AsSb$_4$P [Cm] by r2SCAN+D3(BJ) -> formation energy 0.1 eV per atom
V$_2$Ga$_2$O$_7$ [C2/m] by r2SCAN+rVV10 -> formation energy -2.4 eV per atom
ordered AgCl$_{0.5}$Br$_{0.5}$ [I$\bar{4}$2d] by PET-MAD-S 1.6 (machine-learned potential) -> formation energy -0.6 eV per atom
Ti$_2$NAs [R3m] by r²SCAN -> formation energy -1.4 eV per atom
MnP-type VS by PET-OMat-S (machine-learned potential) -> formation energy -0.9 eV per atom [expt.: VS (phase not stated): formation enthalpy -188 kJ/mol (298 K)]
Ni$_4$CaSb$_2$ [P4$_2$/mnm] by HSE (remark: doubtful: it includes the strain energy of another functional's geometry) -> formation energy -0.3 eV per atom
V3Te2 [I4/mmm] by LDA (remark: doubtful: it includes the strain energy of another functional's geometry) -> formation energy -0.2 eV per atom
AgNiMg$_2$ [Fm$\bar{3}$m] by HSE (remark: doubtful: it includes the strain energy of another functional's geometry) -> formation energy -0.1 eV per atom
ScRh2Si2 [I4/mmm] by HSE (remark: doubtful: it includes the strain energy of another functional's geometry) -> formation energy -1.2 eV per atom
NbTaTi$_2$O$_8$ [Immm] by r²SCAN -> formation energy -3.1 eV per atom
IrRuBaAs$_2$ [I$\bar{4}$m2] by r2SCAN+SOC (remark: doubtful: it includes the strain energy of another functional's geometry) -> formation energy -0.8 eV per atom
Ga$_3$In$_3$N$_3$PAs$_2$ [P1] by MS-B86bl (remark: doubtful: it includes the strain energy of another functional's geometry) -> formation energy 0.1 eV per atom